Simulation summary

| Crystal | Space group | Case | Theory | Remark | Highest zone-center phonon [cm-1] |
|---|---|---|---|---|---|
| Cu2GeS2Se | Imm2, orthorhombic | - | PET-OMAD-S (machine-learned potential) | without LO-TO splitting | 371 |
| YAsO3 | R3m, rhombohedral | - | PBEsol | without LO-TO splitting | 731 |
| SrPt2Hg3 | P6/mmm | +2.25% shear strain between [0001] and [11-20] | PBEsol | without LO-TO splitting | 175 |
| Mg2YIr2 | I4/mmm, tetragonal | - | PBEsol | without LO-TO splitting | 354 |
| Y2RhGe | Amm2, orthorhombic | - | PBEsol | without LO-TO splitting | 212 |
| Sc4TiVNi6 | C2/m, monoclinic | - | PBEsol | without LO-TO splitting | 280 |
| Rb2TlI3 | Immm | +1.5% biaxial strain in the (001) plane | HISS+SOC | without LO-TO splitting | 76 |
| Tl2ZrBr6 | C2/m | - | HSE06 | without LO-TO splitting | 220 |